First-principles data

## A-type praseodymium(III) oxide [P-3m1, #164]
B3LYP results
enthalpy of formation: -3.57 eV per atom
measured: formation enthalpy -432.5 kcal/mol (hexagonal, 298 K)